Li4AlGa3O8 in C2 | MACE-MPA-0 (machine-learned potential) | cell volume per atom: 11.5 Å^3/atom
CdAl2Te4 in I4_1/amd, Ag substituting for Cd (Ag_Cd), 1 in 4 | DFT-LDA (remark: doubtful: it includes the strain energy of another functional's geometry) | substitution energy: 0.97 eV
(100)-oriented VWN2 surface in Imm2, 4.2 Å film | MACE-MPA-0 (machine-learned potential) | γ_surf: 2.03 J/m²
(100)-oriented ordered Ga0.25Al0.75N surface in Pmn2_1, 4.7 Å film | DFT (PBE) (remark: doubtful: it includes the strain energy of another functional's geometry) | γ_surf: 2.21 J/m²
ordered Cd0.25Zn0.75O in P3m1, Al substituting for Zn (Al_Zn) (site 1 of 6), 4.17% Al | r2SCAN meta-GGA | lattice constant a: 3.291 Å | length of lattice vector c: 21.78 Å | average of the 4 shortest interatomic distances from the doping site: 1.807 Å | volume change per atom: -0.351 %
ordered PtSe1.5Te0.5 in P3m1, nanosheet, 2 layers | PBE+D3(BJ) | energy of cleavage: 0.81 J/m²
(100)-oriented ordered Ge0.5Si0.5O2 surface in Pmn2_1, 7.0 Å film | PBE0@PBE | calculated bandgap: 3.64 eV
Al4P2AsSb in R3m, (11-20) surface, 8.0 Å film | PBE+D3(BJ) | electron affinity (EA): 4.31 eV
NbWSe4 in P-6m2, neutral Nb vacancy, 24-atom cell | optB88-vdW | DOS within ~0.4 eV of EF: 0.291 states/eV per atom
ordered MoS1.5Se0.5 in P-3m1, neutral Mo-site vacancy (V_Mo) (next to 6 S), 36-atom cell | PBE+D3(BJ) | average outward breathing displacement of the defect's nearest neighbours: 0.049 Å | maximum host-atom displacement: 0.082 Å
(001)-oriented MoCr2Ge6 surface in C222, 6.7 Å film | SevenNet-0 (machine-learned potential) | γ_surf: 0.96 J/m²
(001)-oriented TiAl2 surface in I4_1/amd, 6.0 Å film | DFT (PBEsol) | density of states at the Fermi energy: 0.341 states/eV per atom